r2SCAN run on AgBa2 [I4/mcm, tetragonal], on the lattice of Ca2Ag finished: minimum optical phonon frequency ω_min at the Γ point (imaginary modes negative) = -35.02 cm⁻¹
LDA run on AgBSeS [Cc] finished: formation enthalpy = -0.15 eV atom⁻¹
AM05 run on Ga4B3As7 [R3m] (remark: doubtful: it includes the strain energy of another functional's geometry) finished: formation enthalpy = 0.01 eV atom⁻¹
PBEsol run on MnLa2O4 [I4/mmm, tetragonal] (remark: not the ground state) finished: formation enthalpy = -2.85 eV atom⁻¹